Relaxed structures from a DFT study of Al(CH3)2 adsorbed on Al/Rh-terminated RhAl(110) precovered with 8.9 C per nm²

They can include metastable forms and reference structures, such as a clean host or a free molecule. Learned potentials proposed many of the starting structures, and made any amorphous part.

A slab (Al32C9Rh32), relaxed in rev-vdW-DF2 with the first 32 atoms held:
73
Lattice="10.3569 0 0 -3.4523 9.7646 0 0 0 22.5" pbc="T T F"
Rh 0.863 1.221 6
Al 3.452 1.221 6
Rh 6.042 1.221 6
Al 8.631 1.221 6
Al 0 3.662 6
Rh 2.589 3.662 6
Al 5.178 3.662 6
Rh 7.768 3.662 6
Rh -0.863 6.103 6
Al 1.726 6.103 6
Rh 4.315 6.103 6
Al 6.905 6.103 6
Al -1.726 8.544 6
Rh 0.863 8.544 6
Al 3.452 8.544 6
Rh 6.042 8.544 6
Al 0 0 8.114
Rh 2.589 0 8.114
Al 5.178 0 8.114
Rh 7.768 0 8.114
Rh -0.863 2.441 8.114
Al 1.726 2.441 8.114
Rh 4.315 2.441 8.114
Al 6.905 2.441 8.114
Al -1.726 4.882 8.114
Rh 0.863 4.882 8.114
Al 3.452 4.882 8.114
Rh 6.042 4.882 8.114
Rh -2.589 7.324 8.114
Al 0 7.324 8.114
Rh 2.589 7.324 8.114
Al 5.179 7.324 8.114
Rh 2.589 3.683 10.114
Rh 6.008 1.167 10.226
Al 8.601 1.2 10.248
Al 5.117 3.608 10.246
Rh 7.736 3.629 10.241
Al 0.047 3.686 10.232
Rh -0.853 6.116 10.187
Rh 4.375 6.094 10.23
Al 6.931 6.132 10.191
Al -1.655 8.546 10.188
Rh 0.901 8.515 10.241
Al 3.539 8.502 10.21
Rh 6.121 8.565 10.219
Rh 0.858 1.227 10.29
Al 3.408 1.21 10.277
Al 1.763 6.092 10.303
Rh 6.042 4.819 12.309
Al 8.441 5.194 12.35
Al 5.492 7.306 12.34
Rh 3.985 2.575 12.353
Rh -0.911 2.663 12.363
C 7.49 3.373 12.367
Al -0.267 7.192 12.416
Al 2.062 9.073 12.407
Al -3.008 9.226 12.431
Rh 1.599 4.295 12.537
Rh 8.406 0.11 12.579
Rh 3.01 6.615 12.623
Al 6.439 1.81 12.676
Rh -0.439 9.653 12.655
C -0.249 4.37 12.911
C 3.833 8.311 12.933
C 1.272 6.15 13.044
C 4.681 0.927 13.134
C -0.343 1.107 13.339
Al 1.573 1.746 13.532
C -1.618 8.254 13.495
Rh 7.376 6.87 13.776
C 2.744 3.301 13.901
Al 4.028 4.782 13.999
C 5.795 5.724 14.101

A slab (Al32C9Rh32), relaxed in rev-vdW-DF2 with the first 32 atoms held:
73
Lattice="10.3569 0 0 -3.4523 9.7646 0 0 0 22.5" pbc="T T F"
Rh 0.863 1.221 6
Al 3.452 1.221 6
Rh 6.042 1.221 6
Al 8.631 1.221 6
Al 0 3.662 6
Rh 2.589 3.662 6
Al 5.178 3.662 6
Rh 7.768 3.662 6
Rh -0.863 6.103 6
Al 1.726 6.103 6
Rh 4.315 6.103 6
Al 6.905 6.103 6
Al -1.726 8.544 6
Rh 0.863 8.544 6
Al 3.452 8.544 6
Rh 6.042 8.544 6
Al 0 0 8.114
Rh 2.589 0 8.114
Al 5.178 0 8.114
Rh 7.768 0 8.114
Rh -0.863 2.441 8.114
Al 1.726 2.441 8.114
Rh 4.315 2.441 8.114
Al 6.905 2.441 8.114
Al -1.726 4.882 8.114
Rh 0.863 4.882 8.114
Al 3.452 4.882 8.114
Rh 6.042 4.882 8.114
Rh -2.589 7.324 8.114
Al 0 7.324 8.114
Rh 2.589 7.324 8.114
Al 5.179 7.324 8.114
Rh 2.583 3.668 10.093
Al 3.413 1.202 10.235
Rh 6.004 1.163 10.211
Al 8.601 1.261 10.221
Al 5.093 3.605 10.212
Al 0.033 3.686 10.193
Rh 7.656 3.663 10.224
Rh -0.878 6.094 10.229
Rh 4.356 6.121 10.2
Al 6.945 6.162 10.243
Rh 0.893 8.525 10.194
Al -1.646 8.552 10.236
Rh 6.119 8.585 10.229
Rh 0.861 1.253 10.309
Al 1.784 6.108 10.266
Al 3.53 8.521 10.264
C -0.607 4.862 11.989
Rh 5.98 4.858 12.176
Rh 3.965 2.55 12.295
Rh 9.346 2.787 12.258
C 7.336 3.368 12.402
Rh 1.365 4.493 12.374
Al 5.464 7.307 12.406
Al 1.905 8.978 12.425
Rh 8.391 0.192 12.504
Al -3.055 9.254 12.451
Rh 2.908 6.685 12.585
Al -0.601 6.961 12.603
Rh -0.536 9.603 12.605
Al 6.392 1.729 12.692
C 3.793 8.389 12.796
C 4.614 0.896 13.087
Al 1.491 1.934 13.127
C -0.404 1.209 13.205
C 1.181 6.277 13.157
Al 8.255 4.852 13.356
C 2.662 3.439 13.646
C -1.675 8.373 13.623
Al 4.007 4.855 13.859
Rh 7.384 6.976 13.945
C 5.825 5.728 14.062

A slab (Al32C9Rh32), relaxed in rev-vdW-DF2 with the first 32 atoms held:
73
Lattice="10.3569 0 0 -3.4523 9.7646 0 0 0 22.5" pbc="T T F"
Rh 0.863 1.221 6
Al 3.452 1.221 6
Rh 6.042 1.221 6
Al 8.631 1.221 6
Al 0 3.662 6
Rh 2.589 3.662 6
Al 5.178 3.662 6
Rh 7.768 3.662 6
Rh -0.863 6.103 6
Al 1.726 6.103 6
Rh 4.315 6.103 6
Al 6.905 6.103 6
Al -1.726 8.544 6
Rh 0.863 8.544 6
Al 3.452 8.544 6
Rh 6.042 8.544 6
Al 0 0 8.114
Rh 2.589 0 8.114
Al 5.178 0 8.114
Rh 7.768 0 8.114
Rh -0.863 2.441 8.114
Al 1.726 2.441 8.114
Rh 4.315 2.441 8.114
Al 6.905 2.441 8.114
Al -1.726 4.882 8.114
Rh 0.863 4.882 8.114
Al 3.452 4.882 8.114
Rh 6.042 4.882 8.114
Rh -2.589 7.324 8.114
Al 0 7.324 8.114
Rh 2.589 7.324 8.114
Al 5.179 7.324 8.114
Rh 2.59 3.683 10.114
Rh 6.009 1.166 10.225
Al 8.601 1.199 10.248
Al 5.118 3.608 10.247
Rh 7.736 3.628 10.241
Al 0.047 3.687 10.233
Rh -0.853 6.116 10.185
Rh 4.375 6.094 10.23
Al 6.931 6.131 10.191
Al -1.654 8.546 10.188
Rh 0.902 8.515 10.242
Al 3.539 8.501 10.209
Rh 6.121 8.565 10.219
Rh 0.858 1.227 10.29
Al 3.408 1.21 10.278
Al 1.763 6.092 10.303
Rh 6.043 4.816 12.31
Al 8.442 5.193 12.348
Al 5.494 7.304 12.339
Rh 3.987 2.573 12.353
Rh -0.91 2.658 12.362
C 7.492 3.373 12.367
Al -0.266 7.191 12.412
Al 2.065 9.07 12.408
Al -3.008 9.224 12.43
Rh 1.604 4.29 12.538
Rh 8.404 0.106 12.58
Rh 3.013 6.611 12.625
Al 6.441 1.808 12.676
Rh -0.438 9.651 12.656
C -0.246 4.367 12.9
C 3.834 8.305 12.937
C 1.273 6.145 13.039
C 4.683 0.925 13.133
C -0.344 1.102 13.34
Al 1.572 1.743 13.533
C -1.616 8.252 13.493
Rh 7.377 6.868 13.776
C 2.746 3.296 13.905
Al 4.031 4.777 14.002
C 5.796 5.722 14.101

A slab (Al32C9Rh32), relaxed in rev-vdW-DF2 with the first 32 atoms held:
73
Lattice="10.3569 0 0 -3.4523 9.7646 0 0 0 22.5" pbc="T T F"
Rh 0.863 1.221 6
Al 3.452 1.221 6
Rh 6.042 1.221 6
Al 8.631 1.221 6
Al 0 3.662 6
Rh 2.589 3.662 6
Al 5.178 3.662 6
Rh 7.768 3.662 6
Rh -0.863 6.103 6
Al 1.726 6.103 6
Rh 4.315 6.103 6
Al 6.905 6.103 6
Al -1.726 8.544 6
Rh 0.863 8.544 6
Al 3.452 8.544 6
Rh 6.042 8.544 6
Al 0 0 8.114
Rh 2.589 0 8.114
Al 5.178 0 8.114
Rh 7.768 0 8.114
Rh -0.863 2.441 8.114
Al 1.726 2.441 8.114
Rh 4.315 2.441 8.114
Al 6.905 2.441 8.114
Al -1.726 4.882 8.114
Rh 0.863 4.882 8.114
Al 3.452 4.882 8.114
Rh 6.042 4.882 8.114
Rh -2.589 7.324 8.114
Al 0 7.324 8.114
Rh 2.589 7.324 8.114
Al 5.179 7.324 8.114
Rh 0.867 1.21 10.199
Al 3.449 1.211 10.205
Rh 6.028 1.235 10.222
Al 8.618 1.203 10.176
Rh 2.59 3.624 10.193
Al 0 3.662 10.19
Al 5.178 3.662 10.223
Rh 7.767 3.7 10.193
Rh -0.867 6.113 10.198
Al 1.739 6.12 10.176
Rh 4.329 6.088 10.222
Al 6.908 6.113 10.205
Al -1.726 8.544 10.25
Al 3.452 8.544 10.219
Rh 6.042 8.522 10.237
Rh 0.862 8.566 10.237
Rh 9.344 2.505 12.173
Rh 1.013 4.819 12.173
Rh 4.175 2.501 12.284
Rh 6.182 4.822 12.283
Rh 7.622 7.331 12.345
Rh 2.563 7.484 12.303
Rh 4.341 9.604 12.301
Rh -0.718 9.758 12.345
Al 0.117 0.307 12.444
C 2.471 3.415 12.378
C 7.886 3.909 12.377
Al -0.117 7.018 12.442
Al 6.833 2.166 12.483
Al 3.525 5.157 12.483
C 5.973 8.408 12.473
C 0.932 8.681 12.473
C 1.692 0.898 13.594
C 5.285 1.825 13.644
Al 1.023 2.713 13.602
Al -1.022 4.611 13.601
C 5.073 5.499 13.643
C -1.692 6.426 13.593
Al 4.936 7.391 13.813
Al 1.97 9.698 13.813
C 3.453 8.545 13.974

A slab (Al33C11H6Rh32), relaxed in rev-vdW-DF2 with the first 32 atoms held:
82
Lattice="10.3569 0 0 -3.4523 9.7646 0 0 0 25" pbc="T T F"
Rh 0.863 1.221 6
Al 3.452 1.221 6
Rh 6.042 1.221 6
Al 8.631 1.221 6
Al 0 3.662 6
Rh 2.589 3.662 6
Al 5.178 3.662 6
Rh 7.768 3.662 6
Rh -0.863 6.103 6
Al 1.726 6.103 6
Rh 4.315 6.103 6
Al 6.905 6.103 6
Al -1.726 8.544 6
Rh 0.863 8.544 6
Al 3.452 8.544 6
Rh 6.042 8.544 6
Al 0 0 8.114
Rh 2.589 0 8.114
Al 5.178 0 8.114
Rh 7.768 0 8.114
Rh -0.863 2.441 8.114
Al 1.726 2.441 8.114
Rh 4.315 2.441 8.114
Al 6.905 2.441 8.114
Al -1.726 4.882 8.114
Rh 0.863 4.882 8.114
Al 3.452 4.882 8.114
Rh 6.042 4.882 8.114
Rh -2.589 7.324 8.114
Al 0 7.324 8.114
Rh 2.589 7.324 8.114
Al 5.179 7.324 8.114
Al -1.735 8.549 10.12
Rh 0.865 1.146 10.199
Al 8.633 1.324 10.195
Rh 2.564 3.635 10.184
Al 5.188 3.662 10.217
Rh 7.838 3.718 10.206
Al 1.724 6.03 10.22
Al 6.888 6.135 10.249
Rh -0.865 6.176 10.229
Rh 6.049 8.529 10.228
Rh 0.834 8.559 10.196
Al 3.445 1.186 10.264
Rh 6.058 1.254 10.323
Al -0.01 3.65 10.295
Rh 4.285 6.123 10.277
Al 3.438 8.549 10.271
C -0.406 1.34 11.936
C 0.311 6 12.002
C 2.525 3.806 12.246
Rh 6.142 4.803 12.199
Rh 8.086 0.239 12.328
Rh 4.049 2.571 12.304
Al 1.738 9.685 12.34
Rh 2.068 7.192 12.374
Al 5.153 7.421 12.408
Al -3.145 9.327 12.444
Al -1.713 5.259 12.474
Al -0.398 7.826 12.474
Al 1.425 2.055 12.692
C 3.428 8.543 12.753
Rh 9.23 2.902 13.045
Al 6.509 2.148 13.108
Al 3.699 5.307 13.055
Rh 1.066 4.644 13.241
Rh 2.948 0.347 13.569
C 7.449 3.83 13.57
C 4.72 1.325 13.697
Rh 7.415 7.092 13.705
C 5.409 6.041 13.799
C -1.745 8.617 13.775
C 0.311 3.154 14.182
Al 6.521 4.898 14.974
C 7.963 6.53 15.749
H -1.586 7.254 15.909
H -1.927 5.544 15.954
H 5.135 3.259 16.34
H 7.175 6.748 16.487
C 5.866 4.041 16.606
H 6.68 3.557 17.166
H 5.364 4.756 17.275

A slab (Al33C11H6Rh32), relaxed in rev-vdW-DF2 with the first 32 atoms held:
82
Lattice="10.3569 0 0 -3.4523 9.7646 0 0 0 25" pbc="T T F"
Rh 0.863 1.221 6
Al 3.452 1.221 6
Rh 6.042 1.221 6
Al 8.631 1.221 6
Al 0 3.662 6
Rh 2.589 3.662 6
Al 5.178 3.662 6
Rh 7.768 3.662 6
Rh -0.863 6.103 6
Al 1.726 6.103 6
Rh 4.315 6.103 6
Al 6.905 6.103 6
Al -1.726 8.544 6
Rh 0.863 8.544 6
Al 3.452 8.544 6
Rh 6.042 8.544 6
Al 0 0 8.114
Rh 2.589 0 8.114
Al 5.178 0 8.114
Rh 7.768 0 8.114
Rh -0.863 2.441 8.114
Al 1.726 2.441 8.114
Rh 4.315 2.441 8.114
Al 6.905 2.441 8.114
Al -1.726 4.882 8.114
Rh 0.863 4.882 8.114
Al 3.452 4.882 8.114
Rh 6.042 4.882 8.114
Rh -2.589 7.324 8.114
Al 0 7.324 8.114
Rh 2.589 7.324 8.114
Al 5.179 7.324 8.114
Rh 0.868 1.239 10.078
Rh 2.567 3.71 10.127
Al -1.732 8.57 10.136
Rh 5.983 1.304 10.16
Rh 7.704 3.599 10.25
Al 1.723 6.122 10.241
Rh 4.34 6.147 10.17
Al 6.889 6.052 10.162
Rh 0.821 8.58 10.208
Al 8.639 1.209 10.346
Al 5.073 3.679 10.301
Rh -0.854 6.075 10.262
Al 3.467 8.619 10.27
Rh 6.06 8.611 10.299
Al 3.428 1.257 10.354
Al -0.033 3.621 10.419
C -0.012 1.905 11.842
C 6.755 2.333 11.849
C 2.022 4.368 11.981
C -2.616 8.772 12.002
Rh 2.585 7.404 12.259
Rh 7.138 0.358 12.421
Al 8.5 5.112 12.433
Rh 6.937 6.925 12.454
Al -0.957 7.732 12.479
Rh 2.009 0.744 12.558
Rh 3.416 2.983 12.633
Rh 6.083 4.235 12.551
Al 3.851 5.382 12.588
Al 1.225 9.451 12.581
Al 9.801 0.172 12.788
Rh 8.519 2.679 12.799
Rh 0.661 5.564 12.761
Al 0.979 2.955 13.239
C 0.87 7.51 13.195
C 3.771 1.226 13.392
C 5.619 6.008 13.486
C -0.562 4.13 13.568
Al 4.601 7.75 13.635
Al 5.635 2.028 13.74
C 5.014 9.53 14.145
Al 8.118 1.424 15.025
C 5.973 1.824 15.768
H 4.876 1.692 15.851
H 6.338 0.934 16.319
H 6.226 2.729 16.335
H -0.237 2.115 16.448
C 9.031 2.228 16.568
H 8.814 3.303 16.654
H 8.746 1.736 17.512

A slab (Al33C11H6Rh32), relaxed in rev-vdW-DF2 with the first 32 atoms held:
82
Lattice="10.3569 0 0 -3.4523 9.7646 0 0 0 25" pbc="T T F"
Rh 0.863 1.221 6
Al 3.452 1.221 6
Rh 6.042 1.221 6
Al 8.631 1.221 6
Al 0 3.662 6
Rh 2.589 3.662 6
Al 5.178 3.662 6
Rh 7.768 3.662 6
Rh -0.863 6.103 6
Al 1.726 6.103 6
Rh 4.315 6.103 6
Al 6.905 6.103 6
Al -1.726 8.544 6
Rh 0.863 8.544 6
Al 3.452 8.544 6
Rh 6.042 8.544 6
Al 0 0 8.114
Rh 2.589 0 8.114
Al 5.178 0 8.114
Rh 7.768 0 8.114
Rh -0.863 2.441 8.114
Al 1.726 2.441 8.114
Rh 4.315 2.441 8.114
Al 6.905 2.441 8.114
Al -1.726 4.882 8.114
Rh 0.863 4.882 8.114
Al 3.452 4.882 8.114
Rh 6.042 4.882 8.114
Rh -2.589 7.324 8.114
Al 0 7.324 8.114
Rh 2.589 7.324 8.114
Al 5.179 7.324 8.114
Al -1.735 8.549 10.12
Rh 0.866 1.147 10.2
Al 8.633 1.325 10.196
Rh 2.565 3.635 10.182
Al 5.189 3.661 10.217
Rh 7.838 3.718 10.206
Al 1.724 6.031 10.22
Al 6.888 6.135 10.249
Rh -0.865 6.175 10.228
Rh 6.049 8.529 10.228
Rh 0.834 8.559 10.197
Al 3.446 1.185 10.266
Rh 6.059 1.254 10.324
Al -0.01 3.65 10.295
Rh 4.285 6.122 10.276
Al 3.439 8.549 10.27
C -0.406 1.339 11.937
C 0.31 5.999 12.002
C 2.524 3.808 12.241
Rh 6.142 4.804 12.198
Rh 8.086 0.235 12.327
Rh 4.048 2.576 12.305
Al 1.743 9.683 12.342
Rh 2.069 7.188 12.375
Al 5.153 7.416 12.407
Al -3.147 9.325 12.444
Al -1.713 5.258 12.475
Al -0.396 7.826 12.473
Al 1.427 2.051 12.691
C 3.43 8.538 12.754
Rh 9.234 2.902 13.046
Al 6.511 2.151 13.099
Al 3.699 5.306 13.069
Rh 1.07 4.642 13.24
Rh 2.951 0.346 13.566
C 7.452 3.829 13.572
C 4.722 1.327 13.694
Rh 7.416 7.092 13.705
C 5.412 6.039 13.803
C -1.744 8.618 13.772
C 0.316 3.15 14.183
Al 6.523 4.894 14.975
C 7.947 6.556 15.757
H -1.59 7.266 15.917
H -1.962 5.565 15.982
H 5.125 3.273 16.35
H 7.152 6.795 16.479
C 5.865 4.047 16.611
H 6.675 3.556 17.172
H 5.373 4.772 17.276

A slab (Al33C11H6Rh32), relaxed in rev-vdW-DF2 with the first 32 atoms held:
82
Lattice="10.3569 0 0 -3.4523 9.7646 0 0 0 25" pbc="T T F"
Rh 0.863 1.221 6
Al 3.452 1.221 6
Rh 6.042 1.221 6
Al 8.631 1.221 6
Al 0 3.662 6
Rh 2.589 3.662 6
Al 5.178 3.662 6
Rh 7.768 3.662 6
Rh -0.863 6.103 6
Al 1.726 6.103 6
Rh 4.315 6.103 6
Al 6.905 6.103 6
Al -1.726 8.544 6
Rh 0.863 8.544 6
Al 3.452 8.544 6
Rh 6.042 8.544 6
Al 0 0 8.114
Rh 2.589 0 8.114
Al 5.178 0 8.114
Rh 7.768 0 8.114
Rh -0.863 2.441 8.114
Al 1.726 2.441 8.114
Rh 4.315 2.441 8.114
Al 6.905 2.441 8.114
Al -1.726 4.882 8.114
Rh 0.863 4.882 8.114
Al 3.452 4.882 8.114
Rh 6.042 4.882 8.114
Rh -2.589 7.324 8.114
Al 0 7.324 8.114
Rh 2.589 7.324 8.114
Al 5.179 7.324 8.114
Rh 4.321 6.106 10.074
Al 8.635 1.111 10.172
Al 3.413 1.265 10.176
Rh 7.802 3.621 10.158
Rh 2.547 3.74 10.237
Al 5.2 3.725 10.197
Al 6.858 6.045 10.209
Al 1.715 6.153 10.202
Al 3.447 8.602 10.197
Rh 0.832 1.225 10.289
Rh 6.011 1.301 10.33
Al 0.019 3.678 10.261
Rh -0.882 6.111 10.279
Rh 6.009 8.491 10.282
Al -1.817 8.563 10.28
Rh 0.813 8.581 10.261
C 7.3 2.086 11.909
Rh 9.264 2.443 12.228
Rh 4.107 2.58 12.225
Rh 2.983 7.253 12.185
Rh 7.528 0.107 12.402
Rh 2.571 0.322 12.385
C 0.631 1.297 12.424
Al 4.246 5.135 12.362
Al -0.418 7.472 12.366
C 2.655 3.933 12.47
Rh 6.578 3.992 12.543
Al -1.39 4.867 12.527
Rh 7.406 6.676 12.532
Rh 1.205 5.295 12.603
Al 1.648 9.244 12.592
C -2.085 8.434 12.77
C 1.334 7.157 13.196
Al 6.682 9.523 13.19
C 4.165 1.019 13.431
Al 1.431 2.742 13.442
C 5.971 5.657 13.396
Al 5.002 7.377 13.544
C -0.104 3.897 13.584
Al 6.045 1.831 13.671
C 5.22 9.109 14.322
Al 3.579 9.601 15.083
H 7.412 2.828 15.382
C 6.773 1.962 15.628
H 2.208 7.617 15.976
H 1.279 9.124 16.136
H 5.868 2.307 16.154
C 2.285 8.685 16.23
H 7.367 1.444 16.41
H 2.588 8.761 17.288

A slab (Al33C11H6Rh32), relaxed in rev-vdW-DF2 with the first 32 atoms held:
82
Lattice="10.3569 0 0 -3.4523 9.7646 0 0 0 25" pbc="T T F"
Rh 0.863 1.221 6
Al 3.452 1.221 6
Rh 6.042 1.221 6
Al 8.631 1.221 6
Al 0 3.662 6
Rh 2.589 3.662 6
Al 5.178 3.662 6
Rh 7.768 3.662 6
Rh -0.863 6.103 6
Al 1.726 6.103 6
Rh 4.315 6.103 6
Al 6.905 6.103 6
Al -1.726 8.544 6
Rh 0.863 8.544 6
Al 3.452 8.544 6
Rh 6.042 8.544 6
Al 0 0 8.114
Rh 2.589 0 8.114
Al 5.178 0 8.114
Rh 7.768 0 8.114
Rh -0.863 2.441 8.114
Al 1.726 2.441 8.114
Rh 4.315 2.441 8.114
Al 6.905 2.441 8.114
Al -1.726 4.882 8.114
Rh 0.863 4.882 8.114
Al 3.452 4.882 8.114
Rh 6.042 4.882 8.114
Rh -2.589 7.324 8.114
Al 0 7.324 8.114
Rh 2.589 7.324 8.114
Al 5.179 7.324 8.114
Al 8.689 1.191 10.113
Rh 2.589 3.694 10.119
Rh 0.898 1.196 10.244
Rh 5.966 1.233 10.178
Al 0.062 3.685 10.185
Al 5.132 3.674 10.249
Al 6.883 6.04 10.21
Al 1.721 6.08 10.198
Rh 0.825 8.527 10.227
Al -1.777 8.554 10.202
Al 3.424 8.582 10.186
Al 3.421 1.219 10.345
Rh 7.795 3.56 10.269
Rh -0.905 6.091 10.291
Rh 4.32 6.146 10.331
Rh 6.001 8.529 10.273
C 7.64 2.773 12.198
Rh 7.752 0.7 12.346
Rh -0.665 2.557 12.254
Al -0.324 7.613 12.307
Al 1.863 9.6 12.324
Rh 3.859 2.866 12.382
Rh 6.282 4.505 12.365
Rh 1.106 4.707 12.369
Rh 2.319 7.166 12.4
Al 6.788 9.727 12.387
Rh 7.297 7.099 12.512
Al 4.834 7.811 12.534
Al -1.652 4.987 12.613
Rh 2.37 0.583 12.902
C -1.882 8.592 12.958
Al 3.903 5.386 13.11
C 4.196 1.171 13.238
C 5.73 6.152 13.278
C 0.851 6.392 13.254
C 0.706 1.514 13.352
C 3.346 8.759 13.448
Al 6.038 2.219 13.493
C 2.687 3.977 13.598
C -0.411 4.07 13.755
Al 1.134 3.098 14.403
Al 7.506 0.176 14.778
C 6.304 1.954 15.541
H 5.423 2.62 15.64
H 7.147 2.481 16.011
H 6.083 8.967 15.962
H 5.994 1.115 16.196
C 5.345 9.74 16.228
H 9.343 0.915 16.404
H 4.868 9.441 17.175

A slab (Al32C9Rh32), relaxed in rev-vdW-DF2 with the first 32 atoms held:
73
Lattice="10.3569 0 0 -3.4523 9.7646 0 0 0 25" pbc="T T F"
Rh 0.863 1.221 6
Al 3.452 1.221 6
Rh 6.042 1.221 6
Al 8.631 1.221 6
Al 0 3.662 6
Rh 2.589 3.662 6
Al 5.178 3.662 6
Rh 7.768 3.662 6
Rh -0.863 6.103 6
Al 1.726 6.103 6
Rh 4.315 6.103 6
Al 6.905 6.103 6
Al -1.726 8.544 6
Rh 0.863 8.544 6
Al 3.452 8.544 6
Rh 6.042 8.544 6
Al 0 0 8.114
Rh 2.589 0 8.114
Al 5.178 0 8.114
Rh 7.768 0 8.114
Rh -0.863 2.441 8.114
Al 1.726 2.441 8.114
Rh 4.315 2.441 8.114
Al 6.905 2.441 8.114
Al -1.726 4.882 8.114
Rh 0.863 4.882 8.114
Al 3.452 4.882 8.114
Rh 6.042 4.882 8.114
Rh -2.589 7.324 8.114
Al 0 7.324 8.114
Rh 2.589 7.324 8.114
Al 5.179 7.324 8.114
Rh 0.855 1.243 10.074
Rh 2.563 3.702 10.123
Al -1.727 8.573 10.139
Rh 5.989 1.285 10.158
Al 1.711 6.132 10.233
Al 6.887 6.073 10.162
Rh 4.333 6.157 10.182
Rh 0.818 8.597 10.202
Al 8.619 1.218 10.345
Rh 7.678 3.607 10.269
Al 5.065 3.674 10.283
Rh -0.871 6.07 10.253
Al 3.46 8.623 10.3
Rh 6.056 8.632 10.268
Al 3.411 1.255 10.373
Al -0.032 3.634 10.463
C -0.087 1.889 11.82
C 6.741 2.315 11.815
C 1.885 4.271 11.956
C -2.696 8.734 11.958
Rh 2.503 7.404 12.271
Al 8.398 5.099 12.43
Al 3.723 5.341 12.503
Rh 6.793 6.907 12.48
Al -1.085 7.675 12.501
Rh 7.013 0.345 12.577
Rh 1.891 0.727 12.582
Rh 5.997 4.222 12.565
Al 1.077 9.403 12.639
Rh 3.29 2.947 12.663
Rh 0.589 5.532 12.733
Al 9.751 0.153 12.754
Rh 8.473 2.648 12.786
C 0.76 7.467 13.188
Al 0.856 2.928 13.274
C 3.646 1.184 13.465
Al 5.484 2.013 13.539
C 5.492 5.945 13.508
C -0.667 4.139 13.578
Al 4.454 7.635 13.753
C 4.828 9.502 13.928
